Simulation summary

Compound & Symmetry & System & Functional & Remark & E_vac − E_CBM [eV] & experiment \\
\hline
chalcopyrite AgGaS2 & I-42d & (110) surface, 8.0 Å film & rev-vdW-DF2 & - & 4.46 & - \\
trigonal TiAsI & P3m1, No. 156 & 2D sheet, 2-layer stack & LDA & doubtful & 5.40 & - \\
rhombohedral Pb₂SnCd₂S₅ (11-20) surface & R3m, No. 160 & 8.0 Å slab & PBEsol & - & 3.52 & - \\
Si2N2O & Cmc21 & (110) surface, 14.1 Å film & r2SCAN & - & 2.59 & - \\
rhombohedral ordered Ga₀.₇₅Al₀.₂₅P₀.₅As₀.₅ (11-20) surface & R3m, No. 160 & 5.9 Å slab & LDA & - & 5.14 & - \\
rutile MgF2 & P42/mnm & (110) surface, 9.8 Å film & PBEsol & - & 2.93 & - \\
zinc(II) oxide (ZnO) & - & (10-10) slab, 8.5 Å slab & PBE+D3(BJ) & - & 4.78 & electron affinity = 4.6 eV (single crystal, (10-10) face, sputtered and annealed, extrapolated to time zero after annealing, ARUPS) \\
orthorhombic strontium diiodide (SrI₂) & Pnma, No. 62 & (100) slab, 6.3 Å slab & HSE06@PBE & - & 2.13 & - \\
iron pyrite (FeS₂) & - & (001) slab, 10.7 Å slab & PW91 & doubtful & 4.34 & - \\
tetragonal ordered Ge₀.₅Si₀.₅O₂ (110) surface & I4₁md, No. 109 & 6.5 Å slab & PBE & - & 5.42 & - \\
monoclinic hafnium dioxide (010) surface & - & 10.3 Å slab & PBE & - & 1.61 & HfO2 (phase not stated): electron affinity = 2.7 eV \\
perovskite sodium magnesium trifluoride (001) surface & Pnma, No. 62 & 8.0 Å slab & HSE06@PBE & - & 1.80 & - \\